## Mo3PtGeSi3 (P4mm)
AM05 results
remark: doubtful: it includes the strain energy of another functional's geometry
formation energy from the elements: -0.26 eV atom⁻¹

## 3R-NbSe2 (R3m), -1% biaxial strain in the (0001) plane
GFN1-xTB (tight binding) results
remark: doubtful: it relaxed to a cell whose proportions differ from the given one's by over 8%
frequency of the lowest Γ-point optical mode (negative values denote imaginary frequencies): 97.66 cm-1

## Ti2Hf2C (P-3m1)
HSE06 results
elastic stiffness coefficient c33: 251.2 GPa
elastic stiffness coefficient c44: 74.28 GPa
polycrystalline Poisson's ratio ν (Hill average): 0.222
polycrystalline longitudinal sound velocity: 5.280 km/s
transverse acoustic velocity vT in polycrystalline form: 3.157 km/s
Debye temperature (elastic): 404.0 K

## Zn3Be3S5Se (P3m1), -2% biaxial strain in the (0001) plane
r²SCAN results
strain perpendicular to the (0001) plane: 0.974 %

## Al2Pd (Fm-3m)
PBEsol results
volume: 17.0 Å³/atom

## Sn2CuAu2Ni (Immm)
PBEsol results
remark: without LO-TO splitting
highest phonon wavenumber at q = 0 (without LO–TO splitting): 193 cm-1

## In2AlP2As (P3m1)
PBEsol results
bulk modulus B: 69 GPa

## ordered Ti5Al0.5Ga0.5 (C2/m)
r²SCAN results
mean separation ⟨d⟩ between aluminum and its 12 closest neighbors: 2.865 Å
mean separation ⟨d⟩ between gallium and its 12 closest neighbors: 2.860 Å

## MgCd2BeS4 (Pm)
SevenNet-0 (machine-learned potential) results
bulk modulus B: 57 GPa

## Cu3TlO2 (P2)
HSE12 results
calculated lowest direct band-gap energy E_dir: 1.019 eV

## Lu4CS2 (Cmmm)
r²SCAN results
volume: 20.5 Å³/atom

## LiAg2AsSe4 (I-4)
PBEsol results
volume: 24.4 Å³/atom